plasma-free ALD of Ru metal on Ru(0001) with 1,1'-diethylruthenocene and O2, doses: 10 Pa for 2 s then 100 Pa for 10 s, with 5 s purges by a mean-field microkinetic model on r2SCAN+rVV10//rev-vdW-DF2 (worse than guessing on published processes) (remark: this model missed its lab check; the model has no sink for the precursor's carbon, so any that stays limits growth; no growth of Ru, with solid RuO2 favoured; that may be false, as this functional puts deposition too far uphill) => net Ru growth per cycle at 100 °C 0.00 atoms/nm², net Ru growth per cycle at 200 °C 0.00 atoms/nm²